Simulation summary

ScPd6Sb (space group P4/mmm, tetragonal)
functional: rMS-RPBEl
electronic density of states near the Fermi level (within about 0.4 eV): 0.430 states/eV per atom

Ta5Ru (space group P4/mmm, tetragonal), Pd_{Ru} defect, 1 out of 4
functional: PBEsol
electronic density of states near the Fermi level (within about 0.4 eV): 0.804 states/eV per atom

Ag5ZnSb (space group P4/mmm), Li substituting for Zn, 1 in 4
functional: HSE06
electronic density of states near the Fermi level (within about 0.4 eV): 0.317 states/eV per atom

TiNbSn4 (space group I4/mcm), neutral Sn vacancy, 24-atom cell
functional: r2SCAN
electronic density of states near the Fermi level (within about 0.4 eV): 0.602 states/eV per atom

Ti9In3O2 (space group P-3m1, trigonal), Nb_{Ti} defect (13-fold site), 1 out of 18
functional: r2SCAN
electronic density of states near the Fermi level (within about 0.4 eV): 0.883 states/eV per atom

Pb2Ta15O32 (space group R-3, rhombohedral)
functional: r2SCAN
electronic density of states near the Fermi level (within about 0.4 eV): 0.146 states/eV per atom

SrIrO3 (space group P63mc, hexagonal)
functional: LDA
electronic density of states near the Fermi level (within about 0.4 eV): 0.431 states/eV per atom

TiCo7Al8 (space group Cmmm, orthorhombic), middle pair
functional: BEEF-vdW
electronic density of states near the Fermi level (within about 0.4 eV): 0.553 states/eV per atom
spin polarisation near the Fermi level: 21.75 %
net μ_spin per cell: 4.94 Bohr magnetons
maximum spin magnetic moment on a single atom: 0.606 Bohr magnetons

Co2Ni2GeSi3 (space group Pm), neutral Si-on-Ge antisite, 32-atom cell
functional: r2SCAN
electronic density of states near the Fermi level (within about 0.4 eV): 0.311 states/eV per atom

ordered Hf0.5Ti1.5Ga (space group Pmc21, orthorhombic), neutral Ti_{i} defect, supercell of 24 atoms
functional: HSE06
electronic density of states near the Fermi level (within about 0.4 eV): 0.626 states/eV per atom

Ba2ScPbO6 (space group Fm-3m), neutral Ba vacancy, 30-atom cell
functional: HSEsol
electronic density of states near the Fermi level (within about 0.4 eV): 0.731 states/eV per atom

TaMo2B2 (space group P4/mbm, tetragonal)
functional: LDA
electronic density of states near the Fermi level (within about 0.4 eV): 0.482 states/eV per atom

ScZrRuGa (space group P4mm), Ti substituting for Sc, 1 in 8
functional: PBEsol
electronic density of states near the Fermi level (within about 0.4 eV): 0.457 states/eV per atom

Zr2ZnSi (space group C2, monoclinic), Hf_{Zr} defect (next to 3 Si and 4 Zn), 1 out of 14
functional: PBEsol
electronic density of states near the Fermi level (within about 0.4 eV): 0.657 states/eV per atom

V3Mo8 (space group C2/m, monoclinic)
functional: LDA
electronic density of states near the Fermi level (within about 0.4 eV): 0.585 states/eV per atom

Mg2Pt5AsP (space group P4mm)
functional: PBEsol
electronic density of states near the Fermi level (within about 0.4 eV): 0.300 states/eV per atom
highest Γ-point phonon frequency of the simulation cell: 428.9 cm⁻¹

WPd3Cu2 (space group P4/mmm, tetragonal)
functional: HSE06
electronic density of states near the Fermi level (within about 0.4 eV): 0.421 states/eV per atom

Ta2NbCN2 (space group Cm, monoclinic), neutral V_{N} defect (next to 4 Nb and 2 Ta), supercell of 36 atoms
functional: PBEsol
electronic density of states near the Fermi level (within about 0.4 eV): 0.410 states/eV per atom

ordered In0.75Al0.25As (space group R-3m, rhombohedral), neutral Al_{In} defect (site 1 of 2), supercell of 32 atoms
functional: HSEsol
electronic density of states near the Fermi level (within about 0.4 eV): 0.400 states/eV per atom

HfRh4Zn2Al (space group P4/mmm, tetragonal), Cd_{Al} defect, 1 out of 4
functional: GAM
electronic density of states near the Fermi level (within about 0.4 eV): 0.275 states/eV per atom

Hf2Zr4TiN7 (space group Cm), neutral Zr vacancy (site 4 of 4), 42-atom cell
functional: r2SCAN+SOC
electronic density of states near the Fermi level (within about 0.4 eV): 0.309 states/eV per atom

Ag3Cu (space group P4/nmm), Au substituting for Ag (site 3 of 3), 1 in 24
functional: optPBE-vdW
electronic density of states near the Fermi level (within about 0.4 eV): 0.291 states/eV per atom

2H-TaSe2 (space group P63/mmc), As substituting for Ta, 1 in 8
functional: SCAN+rVV10
electronic density of states near the Fermi level (within about 0.4 eV): 0.543 states/eV per atom

Pt2Pd5Al (space group Pbam, orthorhombic)
functional: r2SCAN+SOC
electronic density of states near the Fermi level (within about 0.4 eV): 0.958 states/eV per atom

Sc6IrTeSe (space group P-62c, hexagonal)
functional: PBEsol
electronic density of states near the Fermi level (within about 0.4 eV): 1.024 states/eV per atom
energy of mixing ΔE_mix (reference states: Sc6IrTe2 and Sc6IrSe2, both in space group P-62m): 10.91 meV per atom

YRu2Ge2 (space group I4/mmm, tetragonal)
functional: PBEsol
electronic density of states near the Fermi level (within about 0.4 eV): 0.553 states/eV per atom

Fe8Co2Ni5Pt (space group I-42m, tetragonal), middle pair
functional: r2SCAN
electronic density of states near the Fermi level (within about 0.4 eV): 0.731 states/eV per atom
spin polarisation near the Fermi level: -63.24 %
net μ_spin per cell: 60.95 Bohr magnetons
maximum spin magnetic moment on a single atom: 3.090 Bohr magnetons
E_int of the pair (< 0 for attraction): -0.085 eV

Ba2IrCu (space group R3m, rhombohedral), neutral V_{Cu} defect, supercell of 28 atoms
functional: HSE06
electronic density of states near the Fermi level (within about 0.4 eV): 0.504 states/eV per atom

Rh4CuZnGa2 (space group P4/mmm, tetragonal), neutral Rh_{Zn} defect, supercell of 32 atoms
functional: r2SCAN
electronic density of states near the Fermi level (within about 0.4 eV): 0.676 states/eV per atom

BaZnGa (space group P63/mmc, hexagonal), neutral V_{Ga} defect, supercell of 24 atoms
functional: PBEsol
electronic density of states near the Fermi level (within about 0.4 eV): 0.828 states/eV per atom

Y2RuCo (space group P4/mmm), Fe substituting for Ru, 1 in 8
functional: r2SCAN
remark: doubtful: the run may have ended in a false, metastable or unconverged electronic or spin state
electronic density of states near the Fermi level (within about 0.4 eV): 0.788 states/eV per atom
spin polarisation near the Fermi level: -37.88 %
net μ_spin per cell: 6.715 Bohr magnetons
maximum spin magnetic moment on a single atom: 2.639 Bohr magnetons

Zr3RuRh2 (space group P-3m1, trigonal)
functional: r2SCAN
electronic density of states near the Fermi level (within about 0.4 eV): 0.840 states/eV per atom